Simulation summary

r²SCAN on HSE06 geometries predicts that a complex of a H interstitial and Y incorporated on the Zr sublattice (H_i–Y_Zr) in m-zirconia (charge +1, spin 1/2, about C1 symmetry, nucleus: Zr with 7 O at 2.08 to 2.19 Å, 2.08 Å from the atom with the most spin) (remark: a lower, rearranged state exists; the isotropic part is numerically unsure by about 3 MHz; the isotropic part lacks core polarization; in a test radical the isotropic part was over 25% off the all-electron value) has a ⁹¹Zr isotropic hyperfine coupling constant of 11.5 MHz.